compound & symmetry & case & theory & linear expansion coefficient α at room temperature from uMLIP molecular dynamics [ppm/K] \\
\hline
tetragonal SnRu2Pa2 & P4/mbm, #127 & temperature: 1200 & PET-MAD, by classical dynamics at 300 K & 1.1 \\
tetragonal Sn2InLa2 & P4/mbm, #127 & temperature: 1200 & PET-MAD, by classical dynamics at 300 K & 15.3 \\
CsRbCr2Cl6 & P21 & temperature: 800 & PET-OMat, by classical dynamics at 300 K & 82.0 \\
Hf3Ti2Pt3C & P63/mcm & temperature: 1200 & PET-MAD, by classical dynamics at 300 K & 9.4 \\
cubic AlLiRb2F6 & Fm-3m, #225 & temperature: 1200 & PET-MAD, by classical dynamics at 300 K & 36.5 \\
CeTh2O6 & P-3m1 & temperature: 2400 & PET-OMat, by classical dynamics at 300 K & 12.9 \\
orthorhombic Ir4U3Ge4 & Immm, #71 & temperature: 1200 & PET-OMat, by classical dynamics at 300 K & 10.6 \\
tetragonal LiBO2 & - & temperature: 1600 & PET-MAD, by classical dynamics at 300 K & 13.7 \\
trigonal PaTh2O6 & P-3m1, #164 & temperature: 2400 & PET-OMat, by classical dynamics at 300 K & 11.2 \\
tetragonal BiCaO2I & I4mm, #107 & temperature: 1200 & PET-MAD, by classical dynamics at 300 K & 19.4 \\
trigonal Pd2K3RbC4 & P3m1, #156 & temperature: 800 & PET-MAD, by classical dynamics at 300 K & 22.6 \\